Calculated properties

Ca3Ta2O8 (R-3m) was studied in DFT-PBEsol (remark: without LO-TO splitting), where its maximum zone-center phonon frequency (no LO-TO splitting) equals 910 cm-1.
Within DFT-PBEsol, SbScF6 (R-3) (remark: without LO-TO splitting) is found to have a maximum zone-center phonon frequency (no LO-TO splitting) of 578 cm-1.
Within MACE-MPA-0 (machine-learned potential), Zn3MgCsSb3 (Pmm2) (remark: without LO-TO splitting) is found to have a maximum zone-center phonon frequency (no LO-TO splitting) of 238 cm-1.
WTa2SiC4 (P3m1) was studied in DFT-PBEsol (remark: without LO-TO splitting), where its maximum zone-center phonon frequency (no LO-TO splitting) equals 727 cm-1.
KNa2P (Pmmn) (+0.75% biaxial strain in the (001) plane) was studied in WC (remark: without LO-TO splitting), where its maximum zone-center phonon frequency (no LO-TO splitting) equals 228 cm-1.
Within DFT-PBEsol, Zn5S3Te2 (C2) (-3% uniaxial strain along [010]) (remark: without LO-TO splitting) is found to have a maximum zone-center phonon frequency (no LO-TO splitting) of 315 cm-1.
Within SevenNet-0 (machine-learned potential), Hf3Si4C7 (R3m) (remark: without LO-TO splitting) is found to have a maximum zone-center phonon frequency (no LO-TO splitting) of 835 cm-1.
Bi2CaO6 (P-31m) (+1% biaxial strain in the (0001) plane, other dimensions held) was studied in MACE-MPA-0 (machine-learned potential) (remark: without LO-TO splitting), where its maximum zone-center phonon frequency (no LO-TO splitting) equals 559 cm-1.
Within PET-OMat-S (machine-learned potential), TaVIr2O8 (Immm) (+1% biaxial strain in the (001) plane) (remark: without LO-TO splitting) is found to have a maximum zone-center phonon frequency (no LO-TO splitting) of 782 cm-1.
NiNb5 (P4/mmm) was studied in PET-OMat-S (machine-learned potential) (remark: without LO-TO splitting), where its maximum zone-center phonon frequency (no LO-TO splitting) equals 221 cm-1.
Within DFT-PBEsol, Ta3Mo (Immm) (at 8 GPa) (remark: without LO-TO splitting) is found to have a maximum zone-center phonon frequency (no LO-TO splitting) of 227 cm-1.
Within DFT-r2SCAN, Al2Ga2P3Sb (C2) (at 1.5 GPa) (remark: without LO-TO splitting) is found to have a maximum zone-center phonon frequency (no LO-TO splitting) of 446 cm-1.